First-principles data

Crystal & Space group & System & Functional & Remark & Result & lab value \\
\hline
Ni2SnSb & P-6m2 & -1.2% biaxial strain in the (0001) plane & r²SCAN & - & bulk resistivity × MFP, basal plane 8.280 10⁻¹⁶ Ω m²; c-axis resistivity–mean free path product 14.09 10⁻¹⁶ Ω m²; strain energy 2.864 meV per atom; mean in-plane stress σ$_{∥}$ (positive = tensile) -2.236 GPa & - \\
half-Heusler TiPtGe & F-43m & - & LDA & - & cell volume per atom 16.9 Å³ per atom & - \\
YGeNO$_{2}$ & Imma, #74 & - & HSE06 & - & calculated band gap E$_{g}$ 2.88 eV & - \\
La3Sn & Pm-3m & - & PBEsol & - & λ 1.324; electronic mean free path at T = 300 K 1.595 nm & - \\
Hf$_{2}$ZrPt$_{3}$Zn$_{3}$ & Amm2, #38 & - & PBEsol & - & cell volume per atom 16.8 Å³ per atom & - \\
AlPO$_{4}$ & P2$_{1}$, #4 & - & PBEsol & without LO-TO splitting & maximum zone-center phonon frequency (no LO-TO splitting) 1242 cm^-1 & - \\
BeCN$_{2}$ & I$\bar{4}$2d, #122 & - & HSE06 & - & calculated band gap E$_{g}$ 5.80 eV & - \\
RaMgSbH & P3m1, #156 & - & PET-MAD-S 1.6 (machine-learned potential) & - & bulk elastic modulus 34 GPa & - \\
Hf2ZrIr6Pt3 & C2/m & +0.75% biaxial strain in the (001) plane & MS-B86bl & - & density of states within about 0.4 eV of the Fermi energy 0.485 states/eV per atom; strain energy 3.345 meV per atom; mean in-plane stress σ$_{∥}$ (positive = tensile) 4.645 GPa & - \\
HfTiRuN$_{3}$ & I4mm, #107 & - & PBEsol & - & ΔH$_{f}$ -1.12 eV/atom & - \\
Rb$_{2}$TeS$_{2}$ & Cmc2$_{1}$, #36 & - & r²SCAN & - & ε$_{s}$ 8.4 & - \\
La2InCd & P4/mmm & - & PET-MAD-S 1.6 (machine-learned potential) & - & bulk elastic modulus 45 GPa & - \\
Ca$_{2}$LaTaO$_{6}$ & C2/m, #12 & - & MACE-MPA-0 (machine-learned potential) & without LO-TO splitting & maximum zone-center phonon frequency (no LO-TO splitting) 733 cm^-1 & - \\
HfTiMoZn & F$\bar{4}$3m, #216 & - & PBEsol & - & frequency of the lowest Γ-point optical mode (negative values denote imaginary frequencies) 158.6 cm^-1; λ 0.779; electronic mean free path at T = 300 K 2.334 nm & - \\
Zn$_{2}$Sc$_{6}$O & Fm$\bar{3}$m, #225 & - & HSEsol & - & bulk elastic modulus 84 GPa & - \\
antiperovskite Mn$_{4}$N & Pm$\bar{3}$m, #221 & under 6 GPa & mBEEF & - & density of states within about 0.2 eV of the Fermi energy 0.886 states/eV per atom; degree of spin polarisation around E$_{F}$ -61.59 %; maximum site-projected spin moment 3.883 μ_B & Mn4N (perovskite type, Pm-3m) at ambient pressure: ordered moment = 0.9 μB (for Mn, Mn(f) site, antiparallel to Mn(e)) \\